Rh(001) in contact with baddeleyite-structured ZrO2(001) | r²SCAN+rVV10 | equilibrium interfacial distance d0 1.55 angstrom
TlInTeO6 (space group P321) | an estimate of the branch point (r²SCAN) | branch-point energy EBP above the valence-band edge 2.65 eV
In0.375Ga0.625As0.875Sb0.125/Al0.9375Ga0.0625As0.5625Sb0.4375 interface on InP(001) | HSE06+SOC | conduction-band edge of Al0.9375Ga0.0625As0.5625Sb0.4375 above that of In0.375Ga0.625As0.875Sb0.125 0.807 eV | valence-band edge of In0.375Ga0.625As0.875Sb0.125 above that of Al0.9375Ga0.0625As0.5625Sb0.4375 0.239 eV | calculated Eg(In0.375Ga0.625As0.875Sb0.125) 0.502 eV | calculated Eg(Al0.9375Ga0.0625As0.5625Sb0.4375) 1.55 eV
monoclinic NbSb2(001) deposited on hexagonal AlN(10-10), coincidence cell 2 | r²SCAN+rVV10 | closest atomic contact across the interface 2.14 angstrom | interface dipole potential step ΔV 0.155 eV
In0.1875Ga0.8125Sb/In0.4375Al0.5625As0.5Sb0.5 on GaSb(001) | HSE06+SOC | conduction-band edge of In0.4375Al0.5625As0.5Sb0.5 above that of In0.1875Ga0.8125Sb 0.122 eV | valence-band edge of In0.1875Ga0.8125Sb above that of In0.4375Al0.5625As0.5Sb0.5 0.570 eV | calculated Eg(In0.1875Ga0.8125Sb) 0.425 eV | calculated Eg(In0.4375Al0.5625As0.5Sb0.5) 1.12 eV
Ru2Si/Si(110) interface | r²SCAN | specific interface energy γi -0.158 J m⁻²
tetragonal Hf3Te2(001) deposited on tetragonal LaOCl(001) | r²SCAN+rVV10 | closest atomic contact across the interface 3.43 angstrom | interface dipole potential step ΔV 0.00256 eV
cubic CdF2(110)/tetragonal Ga2AsP(100) [zincblende (110)] heterojunction | r²SCAN+rVV10 with HSE06 band edges | valence-band edge of CdF2 above that of Ga2AsP -3.90 eV | conduction-band edge of CdF2 above that of Ga2AsP -0.436 eV
cubic CaF2(111) deposited on hexagonal YSF(0001) | r²SCAN+rVV10 | work of separation 1.18 J m⁻² | closest atomic contact across the interface 2.16 angstrom | interface dipole potential step ΔV -0.871 eV
bilayer with In2Se3-oct on top of HfNBr | HSE06 with r²SCAN's spin-orbit shift | calculated Eg(HfNBr) 2.97 eV | calculated Eg(In2Se3-oct) 1.50 eV
Ru(0001) on SrMoO4(112) (scheelite structure) | r²SCAN+rVV10 with HSE06 band edges | n-type barrier height 1.00 eV
cubic KF(100)/orthorhombic CaBr2(100) heterojunction | r²SCAN+rVV10 with HSE06 band edges | valence-band edge of KF above that of CaBr2 0.528 eV | conduction-band edge of KF above that of CaBr2 3.04 eV
cubic Pt(111) deposited on cubic Nb3Sn(111) | r²SCAN+rVV10 | work of separation 4.91 J m⁻² | closest atomic contact across the interface 2.57 angstrom | contact potential difference Φ(Pt) − Φ(Nb3Sn) 2.07 eV
Im-3m W(111) on Fm-3m BaF2(111) | r²SCAN+rVV10 with HSE06 band edges (remark: this method failed a lab check: a barrier's change between two metals on one substrate) | n-type barrier height 1.99 eV | p-type barrier height 6.84 eV
CoNi3 (space group Pmma) | r²SCAN | calculated band gap Eg 0.00 eV
cubic GaAs(110)/cubic OsSi(110) heterojunction | r²SCAN+rVV10 with HSE06 band edges | valence-band edge of GaAs above that of OsSi -0.620 eV | conduction-band edge of GaAs above that of OsSi -0.109 eV